First-principles data

According to SevenNet-l3i5 (machine-learned potential), the bismuth selenide Bi2Se in #164 (biaxially strained by +2.4% in the (10-10) plane) has a volume of 33.2 Å³ per atom.